First-principles data

B3LYP-D4/C-PCM gives the first transition state in the aqueous cleavage of the Hf-O bond of Hf(OH)3-OTi(OH)3 (a cluster model of doped or mixed HfO2) by H2O2 (keeping its O-O bond) (3 further explicit waters, etchant at 1 mol/L, a path on which the metal first binds the new group; at this point: Hf-O forms) an interatomic distance r(Hf-O) for the bond to the departing group of 2.053 Å, an unsigned wavenumber of the imaginary mode of 87 cm^-1, a Hf···O distance for the bond being formed of 3.183 Å and a forming bond–leaving group bond angle of 75 °.